## La3YSe8 (space group No. 8)
GGA-PBEsol results
mean electronic relative permittivity: 10.06
long-wavelength refractive index (mean over directions): 3.172

## PbCd3Se2Te2 (space group Amm2)
GGA-PBEsol results
remark: doubtful
mean electronic relative permittivity: 10.24
long-wavelength refractive index (mean over directions): 3.201

## PbZnSSe (space group No. 156)
GGA-PBEsol results
remark: doubtful
mean electronic relative permittivity: 9.676
long-wavelength refractive index (mean over directions): 3.111

## ZnAl2S4 (space group P-42m)
r²SCAN+D3(BJ) results
mean electronic relative permittivity: 4.785
long-wavelength refractive index (mean over directions): 2.188
birefringence (extraordinary less ordinary index): 0.008

## Ag3CuS2 (space group R-3m)
GGA-PBEsol results
mean electronic relative permittivity: 6.720
long-wavelength refractive index (mean over directions): 2.592

## LaMoN3 (space group Pmc21), -0.8% uniaxial strain along [010]
GGA-PBEsol results
remark: doubtful
mean electronic relative permittivity: 15.17
long-wavelength refractive index (mean over directions): 3.894

## LiAgAl2S4 (space group No. 121)
DFT-LDA results
mean electronic relative permittivity: 5.174
long-wavelength refractive index (mean over directions): 2.275
birefringence (extraordinary less ordinary index): 0.034

## CsBrF2 (space group Pnnm), at 4 GPa
GGA-PBEsol results
mean electronic relative permittivity: 2.877
long-wavelength refractive index (mean over directions): 1.696

## Li2CaMgBrCl5 (space group P1)
r²SCAN+D3(BJ) results
mean electronic relative permittivity: 2.854
long-wavelength refractive index (mean over directions): 1.689

## LiScSTe (space group No. 156)
GGA-PBEsol results
remark: doubtful
mean electronic relative permittivity: 8.312
long-wavelength refractive index (mean over directions): 2.883

## BaHOAt (space group No. 12)
r²SCAN+D3(BJ) results
mean electronic relative permittivity: 3.421
long-wavelength refractive index (mean over directions): 1.850

## BaSc2HfO6 (space group No. 146)
r²SCAN results
mean electronic relative permittivity: 4.274
long-wavelength refractive index (mean over directions): 2.067
birefringence (extraordinary less ordinary index): -0.064

## HgAl4As4Se (space group No. 160)
GGA-PBEsol results
remark: doubtful
mean electronic relative permittivity: 10.08
long-wavelength refractive index (mean over directions): 3.174

## Na2MgZrSe4 (space group P2/m)
r²SCAN results
remark: doubtful
mean electronic relative permittivity: 6.556
long-wavelength refractive index (mean over directions): 2.560

## HgAl2SeTe3 (space group No. 1)
GGA-PBEsol results
remark: doubtful
mean electronic relative permittivity: 9.257
long-wavelength refractive index (mean over directions): 3.043

## Y3Sc2InN6 (space group No. 12), +2.4% axial strain in the [010] direction
r²SCAN results
remark: doubtful
mean electronic relative permittivity: 8.626
long-wavelength refractive index (mean over directions): 2.937